First-principles data

We ran r²SCAN, against HSE06's band edges on interstitial Zn in Ba4Ti3O10 (Fmm2) (remark: with a trapped carrier that spread in a larger cell) and found that its defect's donor level, below the conduction-band bottom is 0.34 eV and its defect's deepest level, from the nearer band edge is 0.37 eV.
We ran r²SCANh on Sr₁₆SnGe₇O₃₂ (P1) and found that its formation energy is -2.72 eV/atom.
We ran r²SCAN+rVV10 on the (103) surface of Zn₄Te₃Se (I-42m) and found that its surface energy is 0.62 J/m2.
We ran r2SCAN meta-GGA on the (111) surface of Sc₁₂Ni₅Al (Immm) (NSP calculation) and found that its surface energy is 1.47 J/m2.
When an antimony dopant on a tellurium site (Sb_Te) in Zn₂TeSe (P-4m2) is calculated with r²SCAN+rVV10, against HSE06's band edges, the defect's acceptor level, above the valence-band top is 0.66 eV and the defect's deepest level, from the nearer band edge is 0.66 eV.
We ran r2SCAN meta-GGA on a neutral W vacancy in ZnWO4 (P2/c) and found that its change of the net moment by a vacancy is 0.00 μB.
We ran r2SCAN meta-GGA on the (001) surface of Cd₂GeAs₄ (Pnma) and found that its ionization potential is 4.92 eV.
We ran r2SCAN meta-GGA on Ba₂MgAsP (C2/m) and found that its volume is 31.1 Å³/atom.